DFT results

* thermally activated ALD of ruthenium on Ru(0001) using Ru(η6-C6H5Et)(η4-1,3-C6H8)/NH3 cycles, doses: 10 Pa for 2 s then 100 Pa for 10 s, with 5 s purges, PhEt: ethylbenzene, chd: 1,3-cyclohexadiene: a mean-field microkinetic model on rev-vdW-DF2 (worse than guessing on published processes) (remark: this model missed its lab check; the model has no sink for the precursor's carbon, so any that stays limits growth; no growth of Ru, with solid C favoured; that may be false, as this functional puts deposition too far uphill) net Ru GPC at 100 °C 0.00 atoms/nm², net Ru GPC at 200 °C 0.00 atoms/nm², net Ru GPC at 300 °C 0.00 atoms/nm²
* thermal ALD of RuSi on Ru/Si-terminated CsCl-type RuSi(110) from Ru(EtCp)2, then SiH4, doses: 10 Pa for 2 s then 100 Pa for 10 s, with 5 s purges: a mean-field microkinetic model on RPBE//rev-vdW-DF2 (worse than guessing on published processes) (remark: this model missed its lab check; growth from the precursor alone may be false; the model has no sink for the precursor's carbon, so any that stays limits growth; no growth of RuSi; that may be false, as this functional puts deposition too far uphill) net Ru GPC at 400 °C 0.00 atoms/nm², net Si GPC at 400 °C 0.00 atoms/nm²